Computed values

Within DFT (r2SCAN), Rh (space group Fm-3m) ([111] tensile deformation with full transverse and shear relaxation) (remark: run without spin, though a magnetic state lies lower at the highest stress; past the first instability in r2SCAN) is found to have a min. Rh-Rh distance at max. stress (neighbors defined at zero strain) of 2.61 angstrom and a max. Rh-Rh interatomic distance at max. stress (zero-strain neighbor list) of 3.03 angstrom.